{"formula": "ZB gallium monoarsenide", "case": "boron-tellurium pair (B_Ga–Te_As), charge state +1", "xc": "r²SCAN", "remark": "such values missed their lab check; one k-point can split like atoms by about 0.3 eV", "initial-state As 3d binding-energy shift from the perfect crystal (mean over 3 atoms 2.7 Å from the defect's centre) [eV]": 0.49}